Computed values

At the PBE+D3 level, ordered Si0.5Ge0.5O2 (space group I4_1md) (remark: doubtful: it includes the strain energy of another functional's geometry) shows an energy relative to the composition-weighted average of SiO2 and GeO2 in their P42/mnm forms of 23.76 meV/atom.